First-principles data

rev-vdW-DF2 gives the surface reaction H2(ad) → 2 H(ad) on Rh(211) with coadsorbed acetylacetonate (acac) at 2.2 nm⁻² (1.78 nm² cell, acac: acetylacetonate) a d(H–H) at the saddle point for the bond being cleaved of 1.05 Å, an imaginary frequency of the transition state (magnitude, rigid slab) of 483 cm⁻¹, a net Bader charge of the adsorbate at the transition state of 0.00 e and a zero-point energy correction to the forward activation energy of -0.06 eV.
rev-vdW-DF2 predicts that the reaction H2* + Cl* → HCl* + H* on Si-terminated tetragonal MoSi2(112) precovered with 8.1 Cl per nm² (1.24 nm² surface supercell) (remark: the layer has a lower arrangement that the search missed; the surface itself rearranges; the layer rearranges into a lower form than its reference; may include a further rebuilding of the surface) has a d(H–H) at the saddle point for the bond being cleaved of 1.03 Å, a r(H···Cl) of the newly forming bond in the transition structure of 1.61 Å, an imaginary frequency of the transition state (magnitude, rigid slab) of 935 cm⁻¹, a net Bader charge of the adsorbate at the transition state of -0.67 e and a zero-point energy correction to the forward activation energy of 0.02 eV.
rev-vdW-DF2 gives the reaction H2* → 2 H* on Si-terminated MnP-type RhSi(011) (axes b < a < c) precovered with 8.8 Cl per nm² (1.58 nm² surface supercell) a d(H–H) at the saddle point for the bond being cleaved of 1.20 Å, an imaginary frequency of the transition state (magnitude, rigid slab) of 427 cm⁻¹, a net Bader charge of the adsorbate at the transition state of 0.03 e and a zero-point energy correction to the forward activation energy of -0.09 eV.